DFT results

Q: What does r²SCAN+rVV10 give for the reaction SiH2Cl* → SiHCl* + H* (decomposition of an adsorbed fragment; the group's H moves to a surface Si atom that is two bonds from its site, and its Si atom bonds to a surface Si atom that is bonded to its site) at two neighbouring rebonded atoms at a step's foot (Si-SiH2Cl and Si-Cl) on otherwise clean Si(001)-(2×1) with rebonded SB step edges (4.73 nm² surface cell) (remark: a bare dimer is flat rather than buckled in some state; the steps were kept buckled, though a level form with spins is lower in some methods)?
A: The H-Si bond length of the newly formed bond in the product is 1.49 angstrom and the product-state bond length of the newly formed Si–Si bond is 2.34 angstrom.

Q: What does r²SCAN+rVV10 give for the reaction BH2* → BH* + H* (decomposition of an adsorbed fragment; the group's H moves to a surface Si atom that is three or more bonds from its site, and its B atom bonds to a surface Si atom that is two bonds from its site) at the two atoms of one dimer (Si-BH2 and Si-H) on otherwise clean Si(001)-2×1, with one P atom just under the site (2.36 nm² cell) (remark: the surface rearranged as it relaxed)?
A: The H-Si bond length of the newly formed bond in the product is 1.49 angstrom and the B-Si bond length of the newly formed bond in the product is 2.06 angstrom.